Calculated properties

Q: What does HSE06 on r2SCAN geometries give for an O atom (bonded to 2 Ga and 1 Zn at 1.85 to 1.88 Å) (the lower in coupling of 2 such) in non-crystalline Ga-Zn oxide of metal composition Ga:Zn = 2:1 (defect-free, quenched sample 8) (remark: such values missed their lab check; a learned potential made the glass)?
A: The quadrupole coupling C_Q of ¹⁷O is 4.68 MHz.